{"formula": "tetragonal CsK3S2", "sg": "P-4m2, #115", "xc": "DFT (PBEsol)", "remark": "without LO-TO splitting", "highest zone-center phonon frequency [cm⁻¹]": 184}
{"formula": "hexagonal YRuAl", "sg": "P-6m2, #187", "xc": "DFT (PBEsol)", "remark": "without LO-TO splitting", "highest zone-center phonon frequency [cm⁻¹]": 346}
{"formula": "tetragonal SrCa3Li2", "sg": "P4mm, #99", "xc": "DFT (PBEsol)", "remark": "without LO-TO splitting", "highest zone-center phonon frequency [cm⁻¹]": 255}
{"formula": "rhombohedral Ca2PtGaO6", "sg": "R-3, #148", "case": "at 12 GPa", "xc": "MACE-MPA-0 (machine-learned potential)", "remark": "without LO-TO splitting", "highest zone-center phonon frequency [cm⁻¹]": 731}